First-principles data

TiSb3(PO4)6 [R3, No. 146] was studied in r2SCAN+U, where its elastic constant C15 equals 4.2 GPa.

Within r2SCAN+rVV10, C12H10N2O7S2Zn2 [P-1] is found to have an elastic constant C44 of 17.8 GPa, an elastic constant C55 of 10.5 GPa, an elastic constant C66 of 12.4 GPa, an elastic constant C14 of 2.7 GPa, an elastic constant C15 of -2.5 GPa and an elastic constant C16 of -2.6 GPa.

Sr4NTe2 [I4/mmm] was studied in r2SCAN+rVV10, where its elastic constant C11 equals 69.7 GPa, its elastic constant C12 equals 14.1 GPa, its elastic constant C13 equals 23.7 GPa, its elastic constant C33 equals 91.3 GPa, its elastic constant C44 equals 9.8 GPa and its elastic constant C66 equals 21.2 GPa.

La2PdCu [Amm2, No. 38] was studied in r2SCAN meta-GGA, where its elastic constant C11 equals 80.3 GPa, its elastic constant C12 equals 45.8 GPa, its elastic constant C13 equals 55.3 GPa, its elastic constant C22 equals 75.8 GPa, its elastic constant C23 equals 49.6 GPa and its elastic constant C33 equals 67.1 GPa.